Computed values

compound & symmetry & case & functional & average nearest-neighbour interatomic distance [Å] & shortest Ta–X distance (X in the first shell) [Å] & maximum distance from Ta to its first-shell neighbors [Å] \\
\hline
TaNbS3Se & P3m1 & +1.6% biaxial strain in the (0001) plane, other dimensions held & PBE+D3(BJ) & 2.500 & 2.468 & 2.609 \\